Computed values

- nickel-doped ZrO2 in the polar Pca2_1 phase, Ni on 6.25% of cation sites with compensating V_O on 3.12% of O sites, stress-free, one quasi-random Zr30Ni2O62 cell: r2SCAN+rVV10 mean Bader charge of Ni 1.31 e, mean Bader charge of Zr 2.68 e, mean Bader charge of O -1.34 e
- t-phase ZrO2 (P42/nmc) with 9.38% Ni (cation-site basis) and 4.69% compensating O vacancies (O-site basis), stress-free, one quasi-random Zr29Ni3O61 cell: r2SCAN+rVV10 mean Bader charge of Ni 1.30 e, mean Bader charge of Zr 2.69 e, mean Bader charge of O -1.34 e